We ran DFT-r2SCAN on a (11-20)-oriented surface of Mn4ZnGaC2 [#187] (slab thickness = 4.3 Å) and found that its density of states within about 0.2 eV of the Fermi level is 0.568 states/eV per atom, its spin polarisation near the Fermi level is -18.98 % and its largest spin moment on one atom is 3.211 μB. We ran r2SCAN+D3(BJ) on a 2D slab of Zr3VTe8 [#166] (1L) (remark: doubtful: the cells may be in different spin or electronic states, so their differences needn't come from the stated change) and found that its magnetic moment is 0.14 μB/atom. When a (001)-oriented surface of ScPd4Au5 [#2] (slab thickness = 6.1 Å) is calculated with DFT-HSE06, the computed band gap is 0.00 eV. We ran DFT-PBEsol on a Sb substitutional on Ge (8-fold site) in Co7Ge3Si [#156] (doped with 16.7% antimony) and found that its density of states within about 0.4 eV of the Fermi level is 1.161 states/eV per atom and its largest spin moment on one atom is 0.995 μB.